DFT results

crystal & symmetry & system & theory & remark & result & measured \\
\hline
Al$_2$Ir$_3$RhW$_2$ & I4mm, no. 107 & - & HSE & - & theoretical band-gap energy 0.0 eV & - \\
PtRh$_7$ & Fm-3m, no. 225 & Ni substitutional on Pt, 1 of 4 replaced & r2SCAN+rVV10 & - & density of states within about 0.4 eV of the Fermi energy 1.359 states/eV per atom & - \\
Ba$_2$GaPd$_4$Sb$_3$ & P-4m2, no. 115 & neutral Ga-on-Pd antisite (site 2 of 3), 30-site supercell & r2SCAN+SOC & - & density of states within about 0.4 eV of the Fermi energy 0.463 states/eV per atom & - \\
CrRh$_8$ & - & slab model of the (100) surface, ~8 Å thick ({110} of the parent cubic lattice), outermost Rh replaced by Co & r²SCAN & doubtful & WF 4.4 eV & - \\
LaOs$_4$Y & F-43m, no. 216 & - & GGA-PBEsol & - & density of states within about 0.4 eV of the Fermi energy 1.105 states/eV per atom & - \\
Hf$_2$N$_5$Ti$_2$V & R-3m, no. 166 & neutral Hf-on-Ti antisite, 40-site supercell & HSE12 & - & density of states within about 0.4 eV of the Fermi energy 0.275 states/eV per atom & - \\
SSe$_2$Sr$_3$(11-20) & P-3m1, no. 164 & 4.3 Å thick film & HISS & - & ionisation energy 5.5 eV & - \\
Ca$_3$Ge$_2$In$_3$Ni(10-10) & P-62m, no. 189 & 18.9 Å thick film & GGA-PBEsol & - & surface energy per unit area 1.0 J/m² & - \\
Ge$_4$Ni$_6$Ti & P-6m2, no. 187 & - & HSEsol & - & density of states within about 0.4 eV of the Fermi energy 0.374 states/eV per atom & - \\
SrSnO$_3$ (strontium stannate) & C222$_1$, no. 20 & neutral vacancy on the Sr sublattice (5-fold site), 40-site supercell & DD-r2SCANH & doubtful & theoretical largest energy gap near the Fermi level 3.606 eV & undoped SrSnO3 (perovskite, Pnma): optical gap 4.06 eV \\
FeNbTa$_4$ & C2/m, no. 12 & - & PBEsol+DMFT & - & theoretical band-gap energy 0.0 eV & - \\
MoP (molybdenum phosphide) & - & slab model of the (110) surface, ≈8 Å thick, P → N substitution at the outermost P sites & PBEsol+DMFT & - & largest lasting magnetic moment of any d shell in the paramagnetic regime 0.603 μB; max. d-shell μ$_{inst}$ 1.916 μB; effective mass enhancement 1.400 & - \\
Al$_2$CuIr$_2$MnZr$_2$ & P-4m2, no. 115 & Pt substitutional on Ir (site 1 of 2), 1 of 8 replaced & r²SCAN & - & density of states within about 0.4 eV of the Fermi energy 0.406 states/eV per atom & - \\
AgLaSrTe$_3$ & P2$_1$/m, no. 11 & - & r²SCAN & - & harmonic mean of the directional hole effective masses 0.493 mₑ; Hill shear modulus 18.12 GPa; Hill-averaged Young's modulus 46.62 GPa; Poisson's ratio ν$_H$ in the Hill approximation 0.286; polycrystalline P-wave velocity 3.220 km/s; transverse elastic wave velocity in the polycrystal 1.762 km/s & - \\
LaYCo2 & Amm2 & (010) surface, 6.0 Å film & GGA-PBEsol & - & density of states within about 0.2 eV of the Fermi energy 1.165 states/eV per atom & - \\
Fe$_5$Ir & P4/mmm, no. 123 & - & HSE & - & density of states within about 0.2 eV of the Fermi energy 0.371 states/eV per atom; spin polarization P close to the Fermi level -40.72 %; maximum local spin moment 3.323 μB & - \\